- ZnScGaO₄ (R3m, No. 160): HSE06 hybrid DFT computed smallest direct gap 4.21 eV, calculated density 5.13 g/cm^3, energy relative to competing phases 33 meV per atom
- KCuF5 (P-1): r2SCAN meta-GGA highest magnetic moment on any atom 0.50 μ_B, magnetisation μ_0M 0.00 T, ferromagnetic stabilization energy relative to the lowest competing magnetic order -8 meV per magnetic atom